formula & theory & shortest carbon-hydrogen distance [Å] & longest bonded C-H distance [Å] & nearest-neighbour C–C distance [Å] & length of the longest C-C bond [Å] & shortest carbon-nitrogen distance [Å] & longest bonded C-N distance [Å] \\
\hline
gaseous CH2CCHNCH2 & PBE0-D3(BJ) & 1.080 & 1.10 & 1.290 & 1.31 & 1.270 & 1.39 \\